Calculated properties

| crystal | space group | system | functional | remark | result | lab value |
|---|---|---|---|---|---|---|
| Rh2S3 | P21/m | - | r²SCAN | - | calculated density 5.67 g/cc; cohesive energy 4.51 eV atom⁻¹ | Rh2S3 (Pbcn): cohesive energy = 4.61 eV per atom; Rh2S3 (orthorhombic, Pbcn): density = 6.4 g/cm³ |
| Ti3MoC4 | R-3m | - | PBEsol | - | superconducting coherence length in the clean limit 58 nm; product λ⟨ω²⟩ of EPC constant and mean square phonon frequency 1118 meV²; superconducting gap variation over the Fermi surface 75 %; intrinsic London penetration depth 63 nm; ω_log 27.3 meV | - |
| LuBiMoO6 | Pca2_1 | - | PBEsol, for one domain at 0 K | - | abs(d33) 9.1 pC/N | - |
| RbIn4 | I4/mmm | - | r2SCAN, from the optical spectrum | - | conduction-electron plasma energy 4.60 eV | - |
| Y2CI2 | P-3m1 | - | r2SCAN+rVV10 | - | electron effective mass for density of states calculations 1.75 m_0; minimum directional electron effective mass 0.36 m_0; maximum directional electron effective mass 3.20 m_0; energy of the next band above the CBM at the same k-point, relative to the CBM 3.35 eV; m*_DOS,h 1.53 m_0; mh* along the lightest direction 0.59 m_0 | - |
| LiReIr4Zn2 | P-6m2 | - | PBEsol | - | resistivity of a square wire of width 8 nm at 300 K 15.8 micro-ohm cm | - |
| NiPS | P213 | - | r²SCAN | - | energy width of the hyperbolic regime 0.00 eV; CIE 1976 a,b chroma 5; L* value 71; redness (a*) -1; CIE 1976 colour parameter b* -5; lowest principal plasma energy 2.89 eV | - |
| Ba4Pt3Si | Amm2 | - | isotropic Eliashberg theory in r2SCAN | - | superconducting critical temperature Tc (isotropic Migdal–Eliashberg, r2SCAN) 0.8 K | - |
| Li2PtP | F-43m | - | r²SCAN | - | intrinsic resistivity at 300 K 47.3 micro-ohm cm | - |
| Ca(SCN)2 | C2/c | - | HSE06 | - | total (electronic + ionic) dielectric constant 8.0 | - |
| Cd5Te4I2 | P-4m2 | - | r²SCAN | - | hole effective mass in the heaviest direction 3.13 m_0; vertical energy spacing from the valence band edge to the next band below 0.00 eV; minimum CB to CB+1 separation ΔE_min around the CBM 0.98 eV; minimum VB1–VB2 splitting over states near the VBM 0.00 eV; average intralayer effective mass of electrons at the r²SCAN level 0.14 m_0 | - |
| Bi2Mg2Te5 | P-3m1 | - | rev-vdW-DF2 | - | volume 31.2 Å3/atom | - |
| MoO2Cl2·H2O | P2_1/m | - | r²SCAN | - | calculated density 2.87 g/cc; cohesive energy 4.09 eV atom⁻¹ | - |
| TlVO3 | R-3 | - | HSE06+D3 | - | magnetization M 0.00 μ_B/atom | - |
| Hf2IrH2 | I4/mmm | - | r²SCAN | - | volume 12.2 Å3/atom | - |
| RbAg2TaSe4 | Ama2 | element: Rb | r2SCAN+rVV10 | - | minimum r2SCAN+vdW frequency of the Γ-point optical and cell-doubling zone-boundary phonons -18 cm^-1 | - |
| K2AgSb | R3m | - | r2SCAN+rVV10 | - | E_f -0.39 eV atom⁻¹ | - |
| AlTeI | Pnnm | - | HSE06 | - | theoretical minimum direct band gap 3.06 eV | - |
| KLi5Sb2 | R-3m | - | r²SCAN | without LO-TO splitting | maximum zone-center phonon frequency (no LO-TO splitting) 425 cm^-1 | - |
| BaGaSbO | Pmn2_1 | - | HSE06 | - | theoretical minimum direct band gap 1.60 eV; theoretical energy gap including spin-orbit interaction 1.50 eV | - |
| Y2O2(O2) | C2/m | - | HSE06 | - | theoretical Eg 5.74 eV | - |
| AgCrSe2 | R3m | - | r2SCAN+rVV10 | - | electron effective mass for density of states calculations 1.68 m_0; minimum directional electron effective mass 0.44 m_0; maximum directional electron effective mass 0.79 m_0; energy of the next band above the CBM at the same k-point, relative to the CBM 0.94 eV; m*_DOS,h 1.38 m_0; mh* along the lightest direction 0.88 m_0 | - |
| cubic perovskite CsMgH3 | - | carriers: holes | PBEsol, with HSE06's band energies | - | μh (best axis, full matrix elements) 150 cm² V⁻¹ s⁻¹; hole weighted mobility μw (mobility × DOS mass^(3/2)) 290 cm² V⁻¹ s⁻¹; hole momentum relaxation time 58 fs; magnitude of the Seebeck coefficient at a hole concentration of 10¹⁸ cm⁻³ in that model 500 μV K⁻¹; acoustic-phonon share of the inverse hole mobility 1/μh (nearest 5%) 10 %; HSE06 valence-band density-of-states mass 1.55 m_0 | - |
| CaGeO3 perovskite | Pnma | - | r²SCAN | - | magnetization M 0.00 μ_B/atom | - |
| MoS2 | P-6m2 | - | r2SCAN+D4 | - | E_f -0.97 eV atom⁻¹ | MoS2 (molybdenite, C7, P63/mmc): formation enthalpy = -276.1 kJ/mol (298.15 K) |
| TlLuSe2 | R-3m | - | HSE06 | - | theoretical minimum direct band gap 2.50 eV | - |
| BaZrTe3 | Pnma | temperature: 300 | r²SCAN | - | four-phonon contribution to the total scattering rate of heat-carrying phonons at 300 K (BTE, r2SCAN) 10 %; phonon MFP at 50% of cumulative κL at 300 K from the Boltzmann transport equation with r2SCAN 3.7 nm | - |
| TlLa2F7 | Immm | - | r²SCAN | - | volume 15.7 Å3/atom | - |
| BNH2 | P3m1 | - | r2SCAN+D4 | - | magnetization M 0.00 μ_B/atom | - |
| CrSi2-type TaGe2 | - | - | r²SCAN | - | magnetization M 0.00 μ_B/atom | - |
| Sr2(BH4)I3 | P3m1 | wavelength: 1064 | crystal optics for second-harmonic generation (r2SCAN's bands, shifted to HSE06's gap) | - | Δn at 1064 nm 0.050; shortest wavelength generated by phase-matched frequency doubling 474 nm | - |
| ZrBeSi | P-6m2 | - | r²SCAN | - | calculated density 4.88 g/cc; DOS at EF 0.10 per eV per atom | ZrBeSi (filled NiAs type, P63/mmc): density = 4.95 g/cm³ (X-ray diffraction) |